Task: estimate the SevenNet-0+D3(BJ) (machine-learned potential) result for ordered Ga0.5Al0.5Sb0.5As0.5 (space group Cm).
Answer: bulk elastic modulus 57 GPa

Q: What does PET-OMAD-S (machine-learned potential) give for HfZrN (space group Pmn21)?
A: The bulk elastic modulus is 168 GPa.

Task: estimate the DFT (LDA) result for ordered InBr0.5I0.5 (space group Amm2).
Answer: bulk elastic modulus 25 GPa

Q: What does DFT-PBE give for OsPtO4 (space group Cmmm)?
A: The bulk elastic modulus is 240 GPa.

Q: What does PET-OMAD-S (machine-learned potential) give for ordered W0.5Mo0.5N (space group Pnnm)?
A: The bulk elastic modulus is 360 GPa.

Task: estimate the SevenNet-0+D3(BJ) (machine-learned potential) result for HfGeZrTiO8 (space group I-4).
Answer: bulk elastic modulus 211 GPa

Task: estimate the PET-MAD-S 1.6 (machine-learned potential) result for In4ScAlAs5N (space group P3m1).
Answer: bulk elastic modulus 65 GPa

Task: estimate the PBE+D3 result for zinc-blende GaAs (space group F-43m).
Answer: bulk elastic modulus 68 GPa
In the lab, GaAs (F-43m) shows a bulk modulus of 76.9 GPa.

Task: estimate the PBE+D3(BJ) result for HfSnS2Se2 (space group Pm).
Answer: bulk elastic modulus 33 GPa

Task: estimate the PET-OMat-S (machine-learned potential) result for InGaS3 (space group R3c).
Answer: bulk elastic modulus 67 GPa

Task: estimate the DFT-PBE result for MnFeAl2F10 (space group C2/m).
Answer: bulk elastic modulus 96 GPa

Task: estimate the MACE-MPA-0 (machine-learned potential) result for HfTi2N3 (space group P-3m1).
Answer: bulk elastic modulus 255 GPa

Q: What does PET-OMat-S (machine-learned potential) give for GaFe3O6 (space group R3)?
A: The bulk elastic modulus is 188 GPa.

Q: What does PET-OMAD-S (machine-learned potential) give for ordered K0.25Na0.75H (space group Pm-3m)?
A: The bulk elastic modulus is 19 GPa.

Task: estimate the SevenNet-l3i5 (machine-learned potential) result for ordered HgS0.5Se0.5 (space group P3m1).
Answer: bulk elastic modulus 45 GPa

Q: What does MACE-MPA-0 (machine-learned potential) give for RuCu4Al10 (space group R-3m)?
A: The bulk elastic modulus is 100 GPa.

Q: What does DFT-PBE give for silver iodate (space group P63)?
A: The bulk elastic modulus is 20 GPa.

Task: estimate the SevenNet-l3i5 (machine-learned potential) result for h-tungsten trioxide (space group P6/mmm).
Answer: bulk elastic modulus 163 GPa
Experimentally, WO3 (P21/c) has a bulk modulus of 27 GPa.

Task: estimate the PET-MAD-S 1.6 (machine-learned potential) result for ordered Ta0.5Nb0.5As0.5P0.5 (space group Imm2).
Answer: bulk elastic modulus 163 GPa

Q: What does GFN1-xTB (tight binding) give for SnGeSi10 (space group Pm)?
A: The bulk elastic modulus is 82 GPa.

Q: What does PET-OMat-S (machine-learned potential) give for Rb4MoSe4 (space group P-43m)?
A: The bulk elastic modulus is 13 GPa.

Q: What does MACE-MPA-0 (machine-learned potential) give for ordered Mg0.5Zn0.5Al2S4 (space group F-43m)?
A: The bulk elastic modulus is 91 GPa.

Task: estimate the EAM (force field) result for Ta2Mo (space group Fmmm).
Answer: bulk elastic modulus 216 GPa

Q: What does SevenNet-0 (machine-learned potential) give for SnHfGeSiO8 (space group P2)?
A: The bulk elastic modulus is 211 GPa.

Q: What does r2SCAN+rVV10 give for copper indium diselenide (space group P-4m2)?
A: The bulk elastic modulus is 64 GPa.
Measurements on CuInSe2 (chalcopyrite, I-42d) find a bulk modulus of 62 GPa.

Task: estimate the vdW-DF2 result for ordered Ba0.5Ca0.5SnO3 (space group Fm-3m).
Answer: bulk elastic modulus 113 GPa

Task: estimate the PBE+D3(BJ) result for ordered W0.5Mo0.5SeTe (space group Pmn21).
Answer: bulk elastic modulus 48 GPa

Task: estimate the SevenNet-l3i5 (machine-learned potential) result for ordered Si0.75Ge0.25 (space group P-4m2).
Answer: bulk elastic modulus 86 GPa

Q: What does SevenNet-0 (machine-learned potential) give for Ni3Pd5Ag2Cu2In4 (space group Cm)?
A: The bulk elastic modulus is 129 GPa.

Q: What does MACE-MPA-0 (machine-learned potential) give for Sc5MnAl2C2 (space group I4/mmm)?
A: The bulk elastic modulus is 95 GPa.

Q: What does DFT-PBE give for PbCdTe2 (space group R-3m)?
A: The bulk elastic modulus is 44 GPa.

Q: What does SevenNet-l3i5 (machine-learned potential) give for B1 sodium chloride?
A: The bulk elastic modulus is 25 GPa.
Experiment gives NaCl (Fm-3m) a bulk modulus of 25 GPa (rocksalt, adiabatic).